Computed values

Calculations on Ir2NiGa intermetallic (space group P4/mmm, tetragonal) with OFR2 yield a density of states N(E) averaged over approximately EF ± 0.2 eV of 0.799 states/eV per atom and an average vF of 3.304 10⁵ m/s.

With HSE06, we obtain for the vanadium platinum nitride V3PtN (space group Pm-3m, cubic) a density of states N(E) averaged over approximately EF ± 0.2 eV of 0.662 states/eV per atom.